Simulation summary

## clean Ir(111) single-crystal surface, ordered monolayer of the phosphonic acid C2H7O3P (R-PO(OH)2 → RPO3H* + ½ H2, R = ethyl), molecular coverage 5.24 nm⁻², 1 per periodic cell
BEEF-vdW on rev-vdW-DF2 geometries results
remark: this kind of calculation missed its lab check; such changes were mostly too negative
work function change upon coating: -2.63 eV